First-principles data

formula & system & theory & E$_{vac}$ − E$_{F}$ [eV] \\
\hline
HfSnMoS$_{6}$ & Sb substitutional on Sn in a sheet, 1 out of 4 & DFT (PBE) & 5.55 \\